Calculated properties

Crystal, System, Functional, Remark, Binding energy offset of the zirconium 3d5/2 photoemission peak from the substrate's own peak [eV], "Zr 3d5/2 XPS shift due to initial-state effects, measured from the substrate's own peak [eV]", Final-state contribution to the Zr 3d5/2 core-level shift relative to the substrate peak [eV]
bare (-111) surface of monoclinic ZrO2, "surface Zr atom (bonded to 6 O, and to Cl of the adsorbate; 1.3 Å below the adsorbate-free surface's top heavy atom; one of 4 alike) beside reacted SiCl4 (split into Cl3Si (on O and Zr) and Cl (on Zr)), adsorbate coverage of 0.75 per nm²", r2SCAN ΔSCF on r2SCAN+rVV10 geometries, "its lab check passed, but had no case like this; other products may be lower; less sure for a transition metal in a compound", 0.07, 0.07, 0.00